Task: estimate the HSE06 result for Zn substituting for Au in BaAuCu (P-6m2) (1 in 8) (remark: doubtful).
Answer: D(E) averaged from about 0.4 eV below to about 0.4 eV above E_F 0.362 states/eV per atom

Task: estimate the PBEsol result for the (11-20) face of rhombohedral Na2Li2SrP2 (sodium lithium strontium phosphide) (R-3m) (4.4-Å-thick slab).
Answer: CBM depth below vacuum 2.31 eV

Q: What does r²SCAN give for Zn substituting for Ga (next to 4 As) in GaAlAsSb (R3m) (1 in 8)?
A: The unit cell dimension a is 4.165 Å, the unit cell dimension c is 41.24 Å, the mean distance between the dopant and its 4 nearest neighbours is 2.493 Å and the relative change in volume per atom is -0.508 %.

Q: What does HISS give for the (1 1 0) face of tetragonal hafnium monosulfide (I41md) (13.1-Å-thick slab)?
A: The VBM depth below vacuum is 2.97 eV.

Q: What does PBEsol give for Bi substituting for Zn in spinel ZnGa2O4 (Fd-3m) (1 in 4)?
A: The substitution energy E_sub is 3.88 eV.

Task: estimate the GAM result for the Cr_B defect (site 2 of 4) in orthorhombic B3Si (Imma) (1-in-24 replacement).
Answer: total spin moment m_s of the cell 3 Bohr magnetons and maximum site-projected spin moment 2.807 Bohr magnetons

Task: estimate the PBEsol result for the (1 1 0) face of tetragonal mercuric sulfide (P42/mnm) (12.7-Å-thick slab).
Answer: E_surf 0.25 J m⁻²

Q: What does rVV10 give for W substituting for Sb in SnSb2Te4 (R-3m) (1 in 8)?
A: The total spin moment m_s of the cell is 3 Bohr magnetons and the maximum site-projected spin moment is 1.757 Bohr magnetons.

Q: What does HSE06 give for a neutral Sr interstitial in SrHfCu4Al2 (P-6m2) (32-atom cell)?
A: The D(E) averaged from about 0.4 eV below to about 0.4 eV above E_F is 0.321 states/eV per atom.

Task: estimate the PBEsol+DMFT result for tetragonal intermetallic ScPd6Bi (P4/mmm).
Answer: theoretical E_g 0.00 eV

Task: estimate the r²SCAN result for the neutral V_Zn defect (site 2 of 2) in monoclinic Cd3HgZn2Te6 (cadmium mercury zinc telluride) (Pm) (24-atom supercell, elemental reference states).
Answer: defect formation enthalpy ΔH_f 2.51 eV

Q: What does PBEsol give for a (110) film of HfPtNiIn (about 9 Å thick, with Ga for the outermost In)?
A: The vacuum work function is 4.24 eV.

Q: What does SevenNet-l3i5+D3(BJ) (machine-learned potential) give for the Cd_Zn defect in cubic zinc dioxide (1-in-16 replacement)?
A: The substitution energy E_sub is 0.86 eV.

Task: estimate the r²SCAN result for the Cl_I defect in a sheet of ZrS2I2 (1-in-12 replacement).
Answer: VBM depth below vacuum 6.37 eV

Task: estimate the DD-RSH-CAM result for the Bi_Si defect in tetragonal silicon dioxide (I-42d) (1-in-16 replacement).
Answer: theoretical energy separation between the highest filled and lowest empty states 4.809 eV, total spin moment m_s of the cell 1 Bohr magnetons and maximum site-projected spin moment 0.207 Bohr magnetons

Q: What does vdW-DF-C09 give for a neutral Ir-on-Sn antisite in Sr3Ir4Sn4 (I-42m) (33-atom cell)?
A: The D(E) averaged from about 0.4 eV below to about 0.4 eV above E_F is 0.457 states/eV per atom.